Simulation summary

r²SCAN predicts that Cd<sub>6</sub>Nd<sub>2</sub>Se<sub>9</sub> (No. 162) (remark: 4f moments left out) has a net moment of 0.00 μB/atom. HSE06 gives CoSbS (No. 198) a calculated band gap of 1.40 eV. Experiment gives CoSbS (Pbca) a band gap of 0.69 eV (undoped, from high-temperature resistivity, Arrhenius fit of resistivity). derived from AMSET without the carriers' screening of phonons (r2SCAN's bands fitted to HSE06's, with spin-orbit coupling), and from the phonons' Boltzmann equation (r2SCAN+rVV10) predicts that CdCu<sub>2</sub>SiTe<sub>2</sub>Se<sub>2</sub> (No. 42) has a peak figure of merit with holes at 600 K for the lattice scaled from 300 K of 0.48. r2SCANh gives Cu<sub>2</sub>CaO<sub>4</sub> (No. 88) an energy of formation of -1.46 eV/atom. HSE06 predicts that BaMg4SnSb2 (R-3m) has a net moment of 0.00 μB/atom. r2SCAN+rVV10 predicts that the (10-12) Cd<sub>3</sub>Mg<sub>5</sub>Ag<sub>2</sub>I<sub>18</sub> surface (No. 150) has a surface energy of 0.21 J/m2. r²SCAN gives LiAgIn2Te4 (Pc) a net moment of 0.00 μB/atom. Boltzmann equation in PET-MAD, on a structure that the potential relaxed and DFT didn't predicts that KAl11O17 (R3m) (temperature: 300) has a mean lattice thermal conductivity at 300 K by the Boltzmann equation in a learned potential of 6.48 W/(m K), a lattice thermal conductivity in its best direction at 300 K by the Boltzmann equation in a learned potential of 8.05 W/(m K), a lattice thermal conductivity in its worst direction at 300 K by the Boltzmann equation in a learned potential of 3.34 W/(m K), a ratio of the best direction's lattice thermal conductivity to the worst's at 300 K by the Boltzmann equation in a learned potential of 2.41, a mean lattice thermal conductivity with one isotope of each element at 300 K by the Boltzmann equation in a learned potential of 6.49 W/(m K) and a mean width of the phonons, as a share of their frequency, at 300 K by the Boltzmann equation in a learned potential of 1.32 %. r²SCAN predicts that Mo3N2 (P63/mmc) has a density of 9.31 g/cm³, an energy above competing phases of 95 meV/atom, a cohesive energy of 5.64 eV/atom and a states at Fermi level of 0.63 per eV per atom. r2SCAN+rVV10 predicts that ZnMgTeSe (No. 160) has an energy of formation of -0.97 eV/atom. HSE06, on the structure from r2SCAN+rVV10 predicts that Nb2MoO8 (Cmm2) has an electronic permittivity in HSE06 of 5.73. r²SCAN gives the (110) AlAuLi<sub>2</sub>Sb<sub>2</sub> surface (No. 122) a surface energy of 0.37 J/m2. r²SCAN gives GaLi<sub>2</sub>C<sub>3</sub> (No. 164) a net moment of 0.00 μB/atom. HSE06 gives Be<sub>2</sub>ZnHgTe<sub>4</sub> (No. 82) a least vertical distance from the electrons' band to the next, near its edge, in HSE06, up to 5 eV of 0.58 eV and a greater of the two carriers' density-of-states masses in HSE06 of 0.54 mₑ. r2SCAN+DMFT at 600 K with a fixed double counting, paramagnetic, with an assumed rate for phonons gives Al<sub>6</sub>ZnCo<sub>12</sub>MnZr<sub>6</sub> (No. 148) (double counting: fixed, bands: r2scan, kelvin: 600) (remark: with mostly assumed scattering) a paramagnet's resistivity at 600 K by DMFT of 439 μΩ cm and a paramagnet's Seebeck coefficient at 600 K by DMFT of 15 μV/K. r2SCAN, with HSE06's ε∞ predicts that Gd2Si2O7 (P-1) has a static permittivity of 13.4. r²SCAN predicts that ReMo<sub>5</sub>TbSe<sub>2</sub>S<sub>6</sub> (No. 1) (remark: 4f moments left out) has a net moment of 0.00 μB/atom. r²SCAN gives Ga<sub>2</sub>Cu<sub>3</sub>Sc (No. 164) a bulk modulus of 110 GPa. r2SCAN+rVV10 gives the (10-17) InBi<sub>3</sub>S<sub>6</sub> surface (No. 160) a surface energy of 0.51 J/m2. Boltzmann equation in PET-MAD, on a structure that the potential relaxed and DFT didn't gives GaZnLaAs<sub>2</sub>O (No. 164) (temperature: 300) a share of the lattice thermal conductivity that is tunnelling between modes at 300 K by the Boltzmann equation in a learned potential of 2.70 %, a share of the heat-carrying phonons' scattering that is by four-phonon collisions at 300 K by the Boltzmann equation in a learned potential of 12.4 %, a free path beyond which half of the heat is carried at 300 K by the Boltzmann equation in a learned potential of 22.5 nm, a lattice thermal conductivity along a at 300 K by the Boltzmann equation in a learned potential of 7.03 W/(m K), a lattice thermal conductivity along b at 300 K by the Boltzmann equation in a learned potential of 7.03 W/(m K) and a lattice thermal conductivity along c at 300 K by the Boltzmann equation in a learned potential of 0.83 W/(m K). derived from AMSET without the carriers' screening of phonons (r2SCAN's bands fitted to HSE06's, with spin-orbit coupling), and from the phonons' Boltzmann equation (r2SCAN+rVV10) predicts that Bi2TeS2 (R3m) has a peak figure of merit with holes at 600 K for the lattice scaled from 300 K of 0.42. r²SCAN predicts that PtEr<sub>2</sub>BaO<sub>5</sub> (No. 62) (remark: 4f moments left out) has a net moment of 0.00 μB/atom. strained cells' stresses (r2SCAN+rVV10) predicts that Au<sub>6</sub>Th<sub>3</sub>Ba<sub>3</sub>Sb<sub>8</sub> (No. 146) (temperature: 300, bands: hse06, carriers: holes, doping: 19) has a longitudinal modulus, as AMSET was given it of 121 GPa. r²SCAN gives Zr<sub>7</sub>Al<sub>2</sub>ZnN<sub>11</sub> (No. 8) a density of 5.89 g/cm³, an energy above competing phases of 51 meV/atom, a cohesive energy of 6.47 eV/atom and a states at Fermi level of 0.19 per eV per atom.